Simulation summary

1. Sc$_2$ZnSnN$_4$ (scandium zinc tin nitride) (Pm), neutral point defect $\mathrm{Sn_{Sc}}$ (site 2 of 2), 32-atom cell: HSE06 hybrid DFT calculated width of the largest electronic gap close to E$_F$ 1.693 eV, calculated energy gap between occupied and unoccupied states 0.000 eV
2. TiTaV$_2$O$_6$ (titanium tantalum vanadium oxide) (R3), neutral point defect $\mathrm{Li_{i}}$, 40-atom cell: r2SCAN meta-GGA density of states N(E) averaged over approximately E$_F$ ± 0.4 eV 0.279 states/eV per atom, spin polarisation near the Fermi level -18.15 %, total spin magnetic moment of the cell 19 Bohr magnetons, largest single-site spin moment (m$_{max}$) 2.132 Bohr magnetons
3. Pb$_4$SSe$_2$Te (R3m), (11-20) slab, 4.3 Å film: DFT (PBEsol) surface energy σ 0.26 J m-2
4. CaOBr (C2/m): DFT (PBEsol) (remark: doubtful) orientationally averaged effective hole mass (harmonic average) 2.050 mₑ
5. Al$_2$B$_5$N$_7$ (Cm), neutral point defect $\mathrm{V_{Al}}$, 70-atom cell, from the pure elements: MACE-MPA-0 (machine-learned potential) (remark: doubtful: it includes the strain energy of another functional's geometry) formation energy E$_f$ 4.01 eV
6. trititanium aluminide (P6$_3$/mmc), (10-10) slab, 9.9 Å film: EAM (force field) surface energy σ 1.35 J m-2
7. Ta2Si (I4/mcm), Ga substituting for Ta, 1 in 16: DFT-LDA density of states N(E) averaged over approximately E$_F$ ± 0.4 eV 0.571 states/eV per atom
8. HfGeO4 (I41/a), Pt substituting for Hf, 1 in 4: mBJ calculated width of the largest electronic gap close to E$_F$ 2.869 eV, calculated energy gap between occupied and unoccupied states 2.869 eV
9. In8Se (I4/mmm), (100) surface, 11.3 Å film: HSE06 hybrid DFT E$_{vac}$ − E$_F$ 3.97 eV
10. IrRuNi6Ge2Si6 (R3): SevenNet-l3i5 (machine-learned potential) heat of formation -0.44 eV per atom
11. ScHfZnIn (P4mm), (110) surface, 8.9 Å film: r2SCAN meta-GGA surface energy σ 1.36 J m-2
12. Cu$_2$Si (copper silicide) (P-62m), (10-10) slab, 15.9 Å film: DFT (PBEsol) density of states N(E) averaged over approximately E$_F$ ± 0.2 eV 0.275 states/eV per atom